| Formula | Space group | System | Method | Remark | Result | experiment |
|---|---|---|---|---|---|---|
| ordered Sn0.5Si0.25Ge0.25O2 | P1, no. 1 | - | DFT (LDA) | - | average volume per atom 13.2 Å³ per atom | - |
| MoNbN2 | P-6m2, no. 187 | (11-20) facet, 7.2 Å thick | DFT-r2SCAN | - | calculated VBM–CBM gap 0.00 eV | - |
| NbRuO4 | Cmmm, no. 65 | Cl on the O site (Cl_O) (next to 2 Nb and 1 Ru), 1-in-16 replacement | DFT-PBEsol | - | lattice parameter a 6.391 Å; lattice constant b 6.749 Å; cell length c 3.156 Å; mean distance between the dopant and its 3 nearest neighbours 2.428 Å; relative change in volume per atom 2.798 % | - |
| InNi4Sb | P-6m2, no. 187 | (11-20) facet, 6.3 Å thick | DFT-PBE | - | vacuum work function 4.56 eV | - |
| SnPb2Se2Te | Imm2, no. 44 | - | PET-MAD-S 1.6 (machine-learned potential) | - | formation enthalpy -0.52 eV atom⁻¹ | - |
| Cu2Ag | P-3m1, no. 164 | (10-10) facet, 9.3 Å thick | DFT-PBEsol | - | vacuum work function 4.60 eV | - |
| Ni | Fm-3m | (311) surface, 5.2 Å film | DFT (LDA) | - | surface energy 2.97 J/m^2 | Ni (Fm-3m): mean surface energy 2.3 J/m² |
| NbTaO5 | Cm, no. 8 | (010) facet, 3.8 Å thick | DFT-PBEsol | - | E_vac − E_VBM 6.76 eV | - |
| GeSi4C | P3m1, no. 156 | - | DFT-PBE | doubtful: it includes the strain energy of another functional's geometry | formation enthalpy 0.37 eV atom⁻¹ | - |
| ordered Hf0.5Zr0.25Ti0.25O2 | P2, no. 3 | - | revTPSS | - | calculated largest spacing between adjacent energy levels near the Fermi level 3.178 eV; calculated energy gap between occupied and unoccupied states 3.178 eV | - |
| Al6TaTi | Cmmm, no. 65 | vanadium on the Ta site, 1-in-4 replacement | DFT-r2SCAN | - | substitution energy 0.25 eV | - |
| LiIn2 | P-3m1 | - | PET-OMat-S (machine-learned potential) | - | formation enthalpy -0.19 eV atom⁻¹ | - |